{"compound": "rock-salt InSe", "space_group": "Fm-3m", "system": "P = 1.5 GPa", "method": "SG4", "volume [A^3/atom]": 23.7}
{"compound": "Cs2Rb2KCuSb2", "space_group": "R-3m", "system": "-2% biaxial strain in the (10-10) plane", "method": "DFT (r2SCAN)", "average electron effective mass [m_0]": 0.23}
{"compound": "trigonal Ba3La6CoIr2", "space_group": "P-31m", "method": "vdW-DF-cx", "electronic DOS in a window of about ±0.4 eV centered on the Fermi energy [states/eV per atom]": 1.005}
{"compound": "TiPt6Sn", "space_group": "P4/mmm", "method": "DFT (PBEsol)", "ΔEf [eV/atom]": -0.66}
{"compound": "Mg2AgAlS4", "space_group": "I-4", "method": "PET-MAD-S 1.6 (machine-learned potential)", "relative energy E_rel (reference: I-42m ordering) [meV per atom]": 13.76}
{"compound": "trigonal Hf3Zr2RuN6", "space_group": "P3m1", "method": "SOGGA11", "ΔEf [eV/atom]": -1.30}
{"compound": "VCo4Al3", "space_group": "P4/mmm", "method": "HISS", "remark": "doubtful: the cell isn't fully relaxed", "electronic DOS in a window of about ±0.2 eV centered on the Fermi energy [states/eV per atom]": 0.375, "degree of spin polarisation around EF [%]": -16.35, "largest local spin magnetic moment μ_spin [Bohr magnetons]": 1.672}
{"compound": "Ba2MnB2O6", "space_group": "C2/m", "system": "spins ferromagnetic", "method": "SCAN", "remark": "doubtful: it includes the strain energy of another functional's geometry", "ΔEf [eV/atom]": -2.87}